Computed values

[ωB97M-V//ωB97X-D3(BJ)] the gas-phase dissociative electron attachment e⁻ + AuCl3 → AuCl2⁻ + Cl (remark: not checked against measurements): thermochemical threshold energy at 0 K = -3.25 eV